formula	symmetry	method	remark	VRH shear modulus G [GPa]	E$_{Hill}$ [GPa]
monoclinic WTa$_{3}$O$_{8}$	P2/m	SevenNet-l3i5 (machine-learned potential)	doubtful: it relaxed to a cell whose proportions differ from the given one's by over 8%	65.66	179.9